{"formula": "TaC", "sg": "F-43m", "xc": "r²SCAN+rVV10", "calculated energy gap [eV]": 0.00}
{"formula": "cubic tungsten oxide WO3", "sg": "Pm-3m", "case": "neutral vacancy on the oxygen sublattice, 32 atoms/cell", "xc": "GGA-PBEsol", "remark": "doubtful: the moment doesn't fit the electron count, so bands are partly filled on this k-mesh", "net μ_spin per cell [μ_B]": 0.659, "maximum site-projected spin moment [μ_B]": 0.122}
{"formula": "hexagonal intermetallic SrZn3Cu2", "sg": "P6/mmm", "xc": "GGA-PBE", "density of states N(E) averaged over approximately EF ± 0.4 eV [states/eV per atom]": 0.475}
{"formula": "Cs2SnI6 double perovskite", "xc": "revPBE", "calculated energy gap [eV]": 0.57}
{"formula": "trigonal B1 Ga1 In1 P3 (11-20)", "sg": "P3m1", "case": "3.7 Å slab", "xc": "PBE+D3", "electron affinity (EA) [eV]": 3.85}
{"formula": "Pt", "sg": "Fm-3m", "xc": "GGA-PBE", "density of states N(E) averaged over approximately EF ± 0.2 eV [states/eV per atom]": 1.791, "mean Fermi speed [10⁵ m/s]": 4.328}
{"formula": "rhombohedral C2 Hf3 N2 Ta1", "sg": "R-3m", "xc": "GGA-PBE", "density of states N(E) averaged over approximately EF ± 0.4 eV [states/eV per atom]": 0.282}
{"formula": "LiPd", "sg": "P-6m2", "case": "(11-20) surface, 5.5 Å film", "xc": "GGA-PBEsol", "calculated energy gap [eV]": 0.00}
{"formula": "vanadium molybdenum oxide V2MoO8", "case": "2D sheet", "xc": "GGA-PBE", "remark": "doubtful", "electron affinity (EA) [eV]": 7.15}
{"formula": "β-Si3N4", "case": "germanium-on-silicon substitution, 1 in every 12 substituted", "xc": "GGA-PBEsol", "remark": "doubtful: it includes the strain energy of another functional's geometry", "energy of substitution [eV]": 2.77}
{"formula": "wurtzite AlP (11-20)", "case": "9.7 Å slab", "xc": "LDA", "ionisation energy [eV]": 5.75}
{"formula": "monoclinic Pt2 S3 Se5 Sn2", "sg": "Pm", "case": "2D sheet, layer count 1", "xc": "rVV10", "remark": "doubtful", "ionisation energy [eV]": 6.00}
{"formula": "cubic intermetallic Ir4In5Ga3", "sg": "P-43m", "case": "tin-on-gallium substitution, 1 in every 6 substituted", "xc": "r²SCAN", "length of lattice vector a [Å]": 6.218, "mean dopant-site bond length (CN = 4) [Å]": 2.704, "relative change in mean atomic volume [%]": 1.349}
{"formula": "orthorhombic O4 Si1 Ti1", "sg": "Cmmm", "xc": "MACE-MPA-0 (machine-learned potential)", "softest optical mode frequency at q = 0 (negative if unstable) [cm^-1]": 174.6}
{"formula": "rock-salt InP", "sg": "Fm-3m", "case": "(001) surface, 5.5 Å film", "xc": "GGA-PBEsol", "density of states N(E) averaged over approximately EF ± 0.2 eV [states/eV per atom]": 0.651}
{"formula": "KLaTi2O6", "sg": "P4/mmm", "xc": "LDA", "calculated widest band gap in the vicinity of the Fermi level [eV]": 1.826, "calculated HOMO-LUMO energy gap ΔEHL [eV]": 1.826}
{"formula": "rhombohedral Ge1 Sb2 Te4", "sg": "R-3m", "xc": "LDA", "remark": "doubtful", "density of states N(E) averaged over approximately EF ± 0.2 eV [states/eV per atom]": 0.341}
{"formula": "rhombohedral gallium aluminum oxide GaAlO3 (0001)", "sg": "R-3", "case": "8.8 Å slab", "xc": "GGA-PBEsol", "ionisation energy [eV]": 6.66}
{"formula": "La2Ni8AlGa", "sg": "P-6m2", "xc": "GGA-PBEsol", "calculated density [g/cm^3]": 8.088, "mean distance to the closest neighbouring atom [Å]": 2.498, "length of lattice vector a [Å]": 5.113, "unit cell dimension c [Å]": 7.654, "average distance between Al and its 6 nearest neighbours [Å]": 2.432, "average distance between Ga and its 6 nearest neighbours [Å]": 2.433}
{"formula": "tetragonal intermetallic FeCoNi2 (110)", "sg": "P4mm", "case": "5.2 Å slab", "xc": "MEAM (force field)", "γ_surf [J/m^2]": 2.08}
{"formula": "trigonal C1 Si3 (11-20)", "sg": "P3m1", "case": "6.8 Å slab", "xc": "PW91", "ionisation energy [eV]": 4.80}
{"formula": "trigonal Ge3 Si1", "sg": "P3m1", "case": "arsenic-on-silicon substitution (site 3 of 3), 1 in every 9 substituted", "xc": "r²SCAN0", "remark": "doubtful", "net μ_spin per cell [μ_B]": 0.003, "maximum site-projected spin moment [μ_B]": 0.000}
{"formula": "orthorhombic WTe2", "case": "2D sheet, layer count 1", "xc": "LDA", "remark": "doubtful: it includes the strain energy of another functional's geometry", "E_form [eV per atom]": 0.03}
{"formula": "rhombohedral copper chromium sulfide CuCrS2 (11-20)", "sg": "R3m", "case": "6.9 Å slab", "xc": "r²SCAN", "ionisation energy [eV]": 5.16}